Computed values

Within r2SCAN+rVV10, tetraarsenic pentasulfide (space group P2_1, No. 4) is found to have a net magnetic moment of 0.00 μB/atom.
Ge3Se4 (space group C2/m, No. 12) was studied in r²SCAN, where its bulk modulus equals 51 GPa.